First-principles data

Task: estimate the DFT-r2SCAN result for Ca$_2$ScAgS$_4$ (P2/m) (+2.4% uniaxial deformation along [100], cell otherwise fixed) (remark: doubtful).
Answer: electron effective mass 0.62 m0

Q: What does HSE06+D3(BJ) give for C$_2$N$_4$O$_4$S$_3$ (C2/c)?
A: The electron effective mass is 2.98 m0.

Task: estimate the SCAN+rVV10 result for AgAlHfSe$_4$ (I-4).
Answer: electron effective mass 0.74 m0

Q: What does DFT-PBEsol give for SnSe (I4/m) (+1.6% biaxial strain in the (001) plane)?
A: The electron effective mass is 0.45 m0.

Q: What does GLLB-SC give for GeSi$_5$ (P-3m1) (-2% [0001] uniaxial strain)?
A: The electron effective mass is 0.30 m0.

Q: What does GLLB-SC give for CaNaAuGeS$_4$ (C2) (remark: doubtful)?
A: The electron effective mass is 0.69 m0.

Q: What does AK13 give for Ag3InP2O8 (C2/m) (+3% biaxial strain in the (001) plane, other dimensions held)?
A: The electron effective mass is 0.50 m0.

Task: estimate the r2SCAN+D3(BJ) result for C$_{20}$H$_{16}$Br$_2$ (P-1) (+1.6% biaxial strain parallel to (001)) (remark: doubtful).
Answer: electron effective mass 1.63 m0

Q: What does MGGAC give for alpha-quartz GeO$_2$ (P3$_1$21) (-1% [0001] uniaxial strain)?
A: The electron effective mass is 0.42 m0.

Task: estimate the DFT-PBEsol result for MgTa2S4 (Pnnm) (remark: doubtful).
Answer: electron effective mass 0.49 m0

Q: What does DFT-PBEsol give for BaNb$_2$O$_6$ (Pmma) (+0.8% biaxial strain parallel to (010)) (remark: doubtful: the result may have an error that comes from the set-up or the analysis)?
A: The electron effective mass is 0.61 m0.

Q: What does DFT-r2SCAN give for Cs4Li2PBi (Amm2)?
A: The electron effective mass is 0.21 m0.